Within r2SCAN, rhombohedral Na$_2$SrSnS$_4$ in R3c is found to have a mean Bader basin volume V$_{Bader}$ of Na of 9.6 Å³, a mean Bader basin volume V$_{Bader}$ of Sr of 19.7 Å³, a mean Bader basin volume V$_{Bader}$ of Sn of 17.5 Å³ and a mean Bader basin volume V$_{Bader}$ of S of 35.0 Å³. Within r2SCAN, hexagonal Ni$_2$P is found to have a mean Bader basin volume V$_{Bader}$ of Ni of 9.8 Å³ and a mean Bader basin volume V$_{Bader}$ of P of 13.0 Å³. Within r2SCAN+rVV10, K4PaPu3Te8 in R-3m is found to have a mean Bader basin volume V$_{Bader}$ of K of 22.4 Å³, a mean Bader basin volume V$_{Bader}$ of Pa of 23.8 Å³, a mean Bader basin volume V$_{Bader}$ of Pu of 24.1 Å³ and a mean Bader basin volume V$_{Bader}$ of Te of 50.2 Å³. Within r2SCAN, rhombohedral SrPdAgZn in R3m is found to have a mean Bader basin volume V$_{Bader}$ of Sr of 21.0 Å³, a mean Bader basin volume V$_{Bader}$ of Pd of 26.3 Å³, a mean Bader basin volume V$_{Bader}$ of Ag of 25.9 Å³ and a mean Bader basin volume V$_{Bader}$ of Zn of 18.6 Å³. Within r2SCAN, monoclinic Cs$_2$SrCeO$_4$ in P2/m is found to have a mean Bader basin volume V$_{Bader}$ of Cs of 30.9 Å³, a mean Bader basin volume V$_{Bader}$ of Sr of 17.3 Å³, a mean Bader basin volume V$_{Bader}$ of Ce of 16.7 Å³ and a mean Bader basin volume V$_{Bader}$ of O of 16.5 Å³. Within r2SCAN, Ti3PtN in R-3c is found to have a mean Bader basin volume V$_{Bader}$ of Ti of 9.6 Å³, a mean Bader basin volume V$_{Bader}$ of Pt of 28.3 Å³ and a mean Bader basin volume V$_{Bader}$ of N of 11.1 Å³. Within r2SCAN, C14 TaCo2 in P63/mmc is found to have a mean Bader basin volume V$_{Bader}$ of Ta of 14.5 Å³ and a mean Bader basin volume V$_{Bader}$ of Co of 12.0 Å³. Within r2SCAN+rVV10, PtRhTe4 in P2/m is found to have a mean Bader basin volume V$_{Bader}$ of Pt of 21.0 Å³, a mean Bader basin volume V$_{Bader}$ of Rh of 17.9 Å³ and a mean Bader basin volume V$_{Bader}$ of Te of 27.0 Å³. tetragonal MnPdAl$_2$ in P4/mmm was studied in r2SCAN, where its mean Bader basin volume V$_{Bader}$ of Mn equals 15.3 Å³, its mean Bader basin volume V$_{Bader}$ of Pd equals 23.1 Å³ and its mean Bader basin volume V$_{Bader}$ of Al equals 9.1 Å³. hexagonal SrNi$_6$Ga$_4$ in P$\bar{6}$m2 was studied in r2SCAN, where its mean Bader basin volume V$_{Bader}$ of Sr equals 16.5 Å³, its mean Bader basin volume V$_{Bader}$ of Ni equals 13.6 Å³ and its mean Bader basin volume V$_{Bader}$ of Ga equals 14.0 Å³. Within r2SCAN, Al5As2PSe3 in Pmm2 is found to have a mean Bader basin volume V$_{Bader}$ of Al of 6.7 Å³, a mean Bader basin volume V$_{Bader}$ of As of 37.8 Å³, a mean Bader basin volume V$_{Bader}$ of P of 35.7 Å³ and a mean Bader basin volume V$_{Bader}$ of Se of 38.2 Å³. monoclinic Ca$_3$Pa$_2$MgP$_6$ in C2/m was studied in r2SCAN, where its mean Bader basin volume V$_{Bader}$ of Ca equals 13.8 Å³, its mean Bader basin volume V$_{Bader}$ of Pa equals 20.0 Å³, its mean Bader basin volume V$_{Bader}$ of Mg equals 6.6 Å³ and its mean Bader basin volume V$_{Bader}$ of P equals 32.2 Å³.